Computed values

orthorhombic Ca4 Cu3 Ga1 (Pmm2, no. 25) / r2SCAN+rVV10 / theoretical density 3.64 g/cm^3 / E_hull (compound itself excluded from the hull) 35 meV atom⁻¹ / energy of cohesion 3.21 eV atom⁻¹ / total density of states (TDOS) at EF 0.61 per eV per atom
CaHf(AsO4)2 (C2/m) / r2SCAN+rVV10 / theoretical density 5.01 g/cm^3 / E_hull (compound itself excluded from the hull) 53 meV atom⁻¹ / energy of cohesion 5.56 eV atom⁻¹
cubic As12 O20 Ru1 (I23, no. 197) / r2SCAN / theoretical density 5.21 g/cm^3 / E_hull (compound itself excluded from the hull) 241 meV atom⁻¹ / energy of cohesion 3.97 eV atom⁻¹
Sc8TiN6 (R-3) / r2SCAN / theoretical density 3.94 g/cm^3 / E_hull (compound itself excluded from the hull) 50 meV atom⁻¹ / energy of cohesion 6.09 eV atom⁻¹ / total density of states (TDOS) at EF 0.36 per eV per atom
MgSn2Bi2 (Cmc21) / r2SCAN+rVV10 / theoretical density 7.66 g/cm^3 / E_hull (compound itself excluded from the hull) 133 meV atom⁻¹ / energy of cohesion 2.74 eV atom⁻¹ / total density of states (TDOS) at EF 0.30 per eV per atom
orthorhombic S1 Si1 Te1 (Pbcm, no. 57) / r2SCAN / theoretical density 3.27 g/cm^3 / E_hull (compound itself excluded from the hull) 31 meV atom⁻¹ / energy of cohesion 3.69 eV atom⁻¹
monoclinic Bi5 S7 (C2/m, no. 12) / r2SCAN / theoretical density 6.65 g/cm^3 / E_hull (compound itself excluded from the hull) 68 meV atom⁻¹ / energy of cohesion 3.02 eV atom⁻¹ / total density of states (TDOS) at EF 0.35 per eV per atom
orthorhombic B2 Co1 Mo2 (Immm, no. 71) / r2SCAN / theoretical density 8.93 g/cm^3 / E_hull (compound itself excluded from the hull) -8 meV atom⁻¹ / energy of cohesion 6.11 eV atom⁻¹ / total density of states (TDOS) at EF 0.52 per eV per atom